LAK on r2SCAN geometries gives an O atom (bonded to 2 In and 1 Ga; 3.47 Å from the defect) at an O vacancy holding one H (charge -1; as H on metal; the missing O was bonded to 4 In; nearest metals In at 1.7 Å, In at 2.3 Å, In at 2.4 Å, In at 2.7 Å and In at 3.2 Å) in amorphous indium gallium oxide with an atomic In:Ga ratio of 3:1 (remark: such values missed their lab check; a learned potential made the glass; it may ionize in a larger cell; metals trap two of the electrons, and in HSE06 such forms are almost never as stable as charge +1) a quadrupole coupling C_Q of ¹⁷O of 4.88 MHz. r2SCAN predicts that an excess Nb atom in non-crystalline W₄N (relaxation started from the biggest holes in the network, averaged over sites) (remark: not checked against measurements; a learned potential made the glass) has a solution energy (against bulk Nb) of 0.33 eV. optB86b-vdW on r2SCAN geometries gives interstitial Sb in RhSi in Pnma (remark: not checked against measurements; it pushes an atom of Si off its site) a solution energy (against bulk Sb) of 3.52 eV. PBEsol (partly with r2SCAN force constants) + T-matrix and Boltzmann transport gives Ag on Zn's site in ZnInGaO4 in R3m (ordered model, charge +1, no free-carrier scattering, 1e20 defects/cm³) (remark: the same calculation in r2SCAN missed its lab check on dopants that give free carriers; the defect's scattering is probably a little low; the real, disordered material conducts heat much less well) a mean phonon-defect scattering rate (0.5 THz) of 0.048 ns⁻¹, a mean phonon-defect scattering rate (1 THz) of 0.91 ns⁻¹, a mean phonon-defect scattering rate (1.5 THz) of 8.3 ns⁻¹, a mean phonon-defect scattering rate (2 THz) of 120 ns⁻¹, a mean phonon-defect scattering rate (3 THz) of 66 ns⁻¹ and a mean phonon-defect scattering rate (4 THz) of 47 ns⁻¹. RPBE//rev-vdW-DF2 gives the reaction Ni(dmap)2* → Ni(CH3N(CH3)CHCH(CH3)O)(dmap)* + H* on Ni/Si-terminated NiSi(111) precovered with 3.9 CH3 per nm² (1.54 nm² cell, dmap: 1-dimethylamino-2-propoxide) (remark: the layer rearranges into a higher form than its reference, and a lower one may exist) an energy of the transition state relative to the gas-phase reactant of 2.23 eV. HISS predicts that H interstitial near the Si(001) interface with Al₂O₃ (0.5 Å into the amorphous Al2O3 from interface 1, the upper (001) face of Si against Al2O3, bonded to 1 O at charge +1, bonded to 1 Al at charge -1, Fermi level at the VBM of Si, against H2 molecules) (remark: one site in one model; its depth differs with its charge; not checked against measurements) has a formation energy (charge +1) of -0.66 eV. ωB97M-V//ωB97X-D3(BJ) predicts that the gas-phase dissociation TeMe(OSiMe3)⁻ → TeMe⁻ + OSiMe3 (remark: not checked against measurements) has a dissociation energy at 0 K of 1.96 eV. HSE06 gives interstitial H near the interface of SiO2 on relaxed Si0.25Ge0.75(001) (site 8.6 Å into the Si₀.₂₅Ge₀.₇₅ layer from interface 1, +1 charge state bonded to 1 Ge + 1 Si, -1 charge state bonded to 1 Si) (remark: one site in one model; this method missed its lab check) an effective correlation energy U (charge 0) of -0.56 eV. rev-vdW-DF2 predicts that CH3CH2OH adsorbed on Ru(0001) precovered with 1.3 hfac per nm² (1.59 nm² cell, hfac: hexafluoroacetylacetonate) has a shortest bond from adsorbate O to surface Ru of 2.12 Å, a C-H bond length within the adsorbate of 1.10 Å, a C-C bond length within the adsorbate of 1.51 Å, a C-O bond length within the adsorbate of 1.45 Å and a O-H bond length within the adsorbate of 1.00 Å. r2SCAN+rVV10//rev-vdW-DF2 gives adsorbed Si₂Cl₆ → adsorbed SiCl₂SiCl₃ + adsorbed Cl on Co/Si-terminated CoSi(100) bearing 2.6 acac ligands per nm² (1.56 nm² cell, acac: acetylacetonate) (remark: the same calculation in rev-vdW-DF2 missed its lab check on clean surfaces' barriers; getting through the layer probably has a higher barrier; the slab's lower magnetic state isn't used; it binds differently on the clean surface; the clean surface's cell may differ in width) an energy of the transition state less that on the clean surface, both relative to the gas of 1.93 eV. r2SCAN predicts that CdS in F-43m (in tension along [100], other stresses relaxed) (remark: past the first instability in r2SCAN) has a transverse strain (along [010], at 40% tensile strain) of -11.5 %, a transverse strain (along [010], at 42.5% tensile strain) of -11.8 %, a transverse strain (along [010], at 45% tensile strain) of -12.1 %, a transverse strain (along [010], at 47.5% tensile strain) of -12.4 %, a transverse strain (along [010], at 50% tensile strain) of -12.9 % and a transverse strain (along [010], at 52.5% tensile strain) of -13.6 %. a mean-field microkinetic model on RPBE//rev-vdW-DF2 (worse than guessing on published processes) gives thermal ALD of Rh on Rh(211) from Rh(EtCp)(chd), then O2, then H2 (doses: 10 Pa for 2 s then 100 Pa for 10 s then 100 Pa for 10 s, with 5 s purges, chd: 1,3-cyclohexadiene) (remark: this model missed its lab check; every site acts as a step edge in the model; the precursor already loosens a ligand as it lands; the model has no sink for the precursor's carbon, so any that stays limits growth; saturation is unsure, as dense layers rebuild the surface; unlimited, CVD-like growth from an endless supply of gas, with solid C favoured) a net Rh growth per cycle (200 °C) of 1.8 atoms/nm² and a net Rh growth per cycle (300 °C) of 1.9 atoms/nm². ωB97M-V without VV10//ωB97X-D3(BJ) gives gaseous Cr(CO)5(PF3) (name: pentacarbonyl(trifluorophosphine)chromium) (remark: not checked against measurements) a mean static electronic polarizability of 19.4 Å³. HSE06 gives a regular O atom (as a self-trapping site) near the interface of amorphous HfO2 on amorphous SiO2 (2-coordinated site (all Hf) in amorphous HfO₂, 1.1 Å away from interface 1) (remark: one site in one model; a metastable level; the glass itself may hold the carrier; this method missed its lab check) a transition level above valence band of amorphous SiO2 (+1/0) of 0.94 eV and a transition level below conduction band of amorphous SiO2 (+1/0) of 6.53 eV. PBEsol with a finer k-mesh on r2SCAN+rVV10 geometries predicts that a shorted capacitor of tetragonal (P4mm) PbTiO3 (001) between Pt(001) electrodes (17 cation planes thick, ending in PbO, fcc Pt strained to fit the film, abrupt single-domain model, with Ba in place of all the outermost cations at its top interface, polarized away from the top interface) (remark: the same calculation in HSE06 missed its lab check) has an electron barrier (interface that the polarization points away from) of 1.30 eV, an electron barrier (interface that the polarization points toward) of 0.80 eV, a hole barrier (interface that the polarization points away from) of 0.39 eV and a hole barrier (interface that the polarization points toward) of 0.88 eV. HSE06-D3(BJ)//r2SCAN+rVV10 predicts that the etch step (*N)2(*NH)SiCl + HCl(g) + H2O(g) → (*N)(*NH)SiCl2 + *NH + H2O(g) (HCl breaking the Si-N back bond (to *N), with H2O as the proton's relay) on β-Si₃N₄(0001) surface with 6.0 NH₂ groups and 6.0 NH groups per nm² (1.50 nm² supercell) (remark: r2SCAN+rVV10 missed its lab check on barriers; a higher saddle may lie on the way) has a transition-state energy (relative to the separated reactants) of 1.46 eV and a reverse barrier (from an intermediate) of 0.28 eV.